Calculated properties

ordered Mg<sub>0.5</sub>Zn<sub>0.5</sub>Te in Pmn2<sub>1</sub>, orthorhombic by r2SCAN+rVV10 and r2SCAN -> hole polaron mass 0.86 m_e
Cu<sub>2</sub>CdSiTe<sub>2</sub>Se<sub>2</sub> in Fmm2, orthorhombic by r2SCAN+rVV10 and r2SCAN -> hole polaron mass 0.45 m_e
BaIn<sub>2</sub>Te<sub>2</sub>S<sub>2</sub> in Cccm, orthorhombic by r2SCAN+rVV10 and r2SCAN -> hole polaron mass 1.5 m_e
LuCuS<sub>2</sub> in Pnma, orthorhombic by r2SCAN meta-GGA -> hole polaron mass 1.2 m_e
Na<sub>2</sub>PdSe<sub>2</sub> in Cmc2<sub>1</sub>, orthorhombic by r2SCAN meta-GGA -> hole polaron mass 1.9 m_e
SrLaCuTe<sub>2</sub>Se in Cmcm, orthorhombic by r2SCAN+rVV10 and r2SCAN -> hole polaron mass 0.95 m_e
ordered CuBSe<sub>0.5</sub>S<sub>1.5</sub> in C2, monoclinic by r2SCAN meta-GGA -> hole polaron mass 0.69 m_e
bismuth orthoniobate in I4<sub>1</sub>/a, tetragonal by r2SCAN meta-GGA -> hole polaron mass 3.5 m_e